NbTaSc<sub>2</sub>O<sub>8</sub> (P2), Hf atom occupying a Sc lattice site (site 1 of 2), site fraction 1/4 by PBE0 -> computed ε(lowest unoccupied) − ε(highest occupied) 0.000 eV, net spin magnetisation per cell 1 μB, largest on-site spin moment 0.369 μB